Simulation summary

At the PBE level, FeSn2 (iron distannide) (space group Fmmm) (uniaxial strain ε = +1% along [001]) shows a density of states within about 0.4 eV of the Fermi level of 0.569 states/eV per atom, a largest spin moment on one atom of 1.885 μB, an energy relative to the unstrained cell of 1.000 meV/atom and a uniaxial stress, positive in tension of 1.602 GPa. In the lab, unstrained FeSn2 (C16 (CuAl2 type), I4/mcm) shows an ordered moment of 1.64 μB (for Fe, 5 K).
According to PBEsol, γ-Fe2SiO4 (space group Fd-3m) has a density of states within about 0.4 eV of the Fermi level of 0.403 states/eV per atom, a spin polarisation near the Fermi level of -99.67 % and a largest spin moment on one atom of 3.509 μB. In experiments on Fe2SiO4 (fayalite, Pnma), the ordered moment is 3.88 μB (for Fe, 10 K, M1 site, canted, neutron diffraction).
At the PBE level, intermetallic LiZn2 (space group P63/mmc) (remark: doubtful) shows a density of states within about 0.4 eV of the Fermi level of 0.284 states/eV per atom.
At the PBE level, zirconium platinum silicide (ZrPtSi2) (space group Pmma) (lattice fixed to that of TiPtSi2) shows a density of states within about 0.4 eV of the Fermi level of 0.427 states/eV per atom.
At the PBEsol level, niobium titanium oxide (NbTi3O8) (space group P2/m) (biaxial ε∥ = +2%, (010) plane) (remark: doubtful) shows a density of states within about 0.4 eV of the Fermi level of 0.299 states/eV per atom.
At the PBE level, tantalum oxide (TaO4) (space group P4/mcc) shows a density of states within about 0.4 eV of the Fermi level of 0.207 states/eV per atom.
At the rVV10 level, niobium tungsten sulfide (NbW3S8) (space group Pmm2) shows a density of states within about 0.4 eV of the Fermi level of 0.227 states/eV per atom.
At the r2SCAN level, hafnium niobium nitride (HfNbN2) (space group Ama2) shows a density of states within about 0.4 eV of the Fermi level of 0.347 states/eV per atom and an energy relative to the P-6m2 order of -17.15 meV/atom.
According to r2SCAN, sodium vanadium sulfide (NaVS2) (space group C2/m) (biaxial ε∥ = +4.5%, (001) plane) (remark: doubtful: the cells may be in different spin or electronic states, so their differences needn't come from the stated change) has a density of states within about 0.4 eV of the Fermi level of 0.476 states/eV per atom and a largest spin moment on one atom of 1.802 μB.
At the PBEsol level, niobium iron sulfide (Nb4FeS8) (space group F-43m) shows a density of states within about 0.4 eV of the Fermi level of 0.699 states/eV per atom, a spin polarisation near the Fermi level of -45.23 % and a largest spin moment on one atom of 3.199 μB.
According to r²SCAN+rVV10, PtSSe (space group P-1) (P-1 order with 62% unlike pairs) has a density of states within about 0.4 eV of the Fermi level of 0.150 states/eV per atom.
At the GFN1-xTB (tight binding) level, niobium tungsten molybdenum selenide (NbWMo2Se8) (space group P3m1) shows a density of states within about 0.4 eV of the Fermi level of 0.286 states/eV per atom.
According to r²SCAN+rVV10, AgCu5Sn2 (space group Pm) has a density of states within about 0.4 eV of the Fermi level of 0.245 states/eV per atom.
According to r²SCAN+rVV10, intermetallic MnFeNi6 (space group Cmmm) (biaxial ε∥ = +1.5%, (001) plane) has a density of states within about 0.4 eV of the Fermi level of 0.498 states/eV per atom, a spin polarisation near the Fermi level of -39.12 % and a largest spin moment on one atom of 3.519 μB.
At the PBEsol level, intermetallic Ag2CuSn (space group Pm) (uniaxial strain ε = +1.6% along [010]) shows a density of states within about 0.4 eV of the Fermi level of 0.262 states/eV per atom.
At the SCAN level, titanium ruthenium iridium oxide (TiRuIr2O8) (space group Cmm2) (uniaxial strain ε = +0.8% along [010]) shows a density of states within about 0.4 eV of the Fermi level of 0.455 states/eV per atom.
According to PBEsol, NaLaAg10 (space group P6/mmm) has a density of states within about 0.4 eV of the Fermi level of 0.404 states/eV per atom.
At the r2SCAN level, Ga3Te2S (space group P-3m1) (P-3m1-type order, 33% pairs of dissimilar atoms) shows a density of states within about 0.4 eV of the Fermi level of 0.390 states/eV per atom.
At the PW91 level, HfZrCN (space group Cm) shows a density of states within about 0.4 eV of the Fermi level of 0.242 states/eV per atom.
At the PBE+D3(BJ) level, Na4Ga4SSe7 (space group P3m1) shows a density of states within about 0.4 eV of the Fermi level of 0.772 states/eV per atom.
According to PBE, chromium niobium nitride (CrNbN2) (space group P-6m2) (AFM stacking of FM (10-11) layers) has a density of states within about 0.4 eV of the Fermi level of 0.547 states/eV per atom and a largest spin moment on one atom of 1.050 μB.
At the optB88-vdW level, titanium cobalt silicide (TiCoSi) (space group Pnma) (uniaxial strain ε = +1.5% along [010]) shows a density of states within about 0.4 eV of the Fermi level of 0.819 states/eV per atom.
At the PBE+rVV10L level, ReW3S4Se4 (space group P3m1) shows a density of states within about 0.4 eV of the Fermi level of 0.249 states/eV per atom.
At the PBE+D3(BJ) level, ordered TiS0.75Se0.75Te0.5 (space group Pm) (lattice fixed to that of Mo4S3Se3Te2) (remark: doubtful) shows a density of states within about 0.4 eV of the Fermi level of 0.635 states/eV per atom.